Calculated properties

When substitutional W on the Ti site in TiRh$_{2}$Sn in #139 (1 in 8) is calculated with PET-OMat-S (machine-learned potential), the substitution energy E$_{sub}$ is 2.65 eV. We ran HISS on a neutral interstitial O atom in V$_{5}$RuGa$_{2}$ in #115 (32-atom cell) and found that its average DOS within approximately ±0.4 eV of the Fermi level is 0.474 states/eV per atom. We ran DD-r²SCANH on Mg2SiO4 in P-3m1 and found that its theoretical largest gap near E$_{F}$ is 8.980 eV and its theoretical energy gap between occupied and unoccupied states is 8.980 eV. In the lab, Mg2SiO4 (forsterite, Pnma) shows a band gap of 8.7 eV (300 K, normal-incidence specular reflectance). We ran r²SCAN on Mg substituting for Li in Na2LiRhH6 in Fm-3m (1 in 4) (remark: doubtful) and found that its substitution energy E$_{sub}$ is 1.32 eV.